Crystal, Space group, Case, Method, Remark, Result
Ag2CuAsO4, "P1, #1", "V(O)^0 center, under oxygen-rich conditions", r²SCAN, -, formation energy E_f 1.73 eV
MgNiP2O7, "C2, #5", (110)-oriented surface, the study of adsorption in HSE06+D4 (starting from r2SCAN's structures), on one of two sides that nearly tie, E_ads of H2O (HSE06+D4) -1.11 eV; adsorption energy of CO relative to that of H2O at the HSE06-D4 level 0.40 eV
Tl4MnRu3O14, "R-3m, #166", V(O)^0 center, r²SCAN, -, vacancy-induced change in total magnetic moment -0.09 μ_B
RbSrB3O6, C2221, -, r²SCAN, -, E_form -2.67 eV per atom
Ta4CN3, "C2, #5", (11-2)-oriented surface, r²SCAN, -, E_surf 3.09 J m-2
EuIn31As31S, "R3m, #160", -, r2SCAN+rVV10, -, E_form -0.39 eV per atom
CsCu3O2, R-3m, -, r2SCAN+U+rVV10, -, theoretical band gap 1.46 eV
NaYB4C4, I422, -, HSE06, -, mean atomic volume 10.1 Å³ per atom
Y2Os3Ir, "R-3m, #166", -, "RPA on RPBE's orbitals, for r2SCAN's lowest face", -, surface formation energy calculated within the random-phase approximation (RPA) 2.39 J m-2
Y8Ir3Pd21, Fm-3m, -, r²SCAN, -, ρ_calc 10.70 g cm⁻³; energy relative to the most stable decomposition products 60 meV/atom; cohesive energy of the solid 5.18 eV per atom; DOS at the Fermi level 0.51 per eV per atom
Ru3Nb4O14, "P4_2/mnm, #136", -, SCAN, -, E_form -2.26 eV per atom
PdPt2Ag12Au21, "P-1, #2", -, r²SCAN, -, E_form -0.07 eV per atom
Mn6Co13, R-3, (11-20) surface, r²SCAN, -, E_surf 2.58 J m-2
Li2S2O7, "Pnma, #62", -, DD-r2SCANH, -, "DD-r²SCANH direct–fundamental gap difference E_g,dir − E_g 0.00 eV"
Pb(CO3)2, "R-3, #148", -, r²SCAN, -, mean atomic volume 12.6 Å³ per atom
ReFeP, "Pnma, #62", -, r²SCAN, -, ρ_calc 13.01 g cm⁻³; energy relative to the most stable decomposition products 51 meV/atom; cohesive energy of the solid 5.46 eV per atom; DOS at the Fermi level 0.26 per eV per atom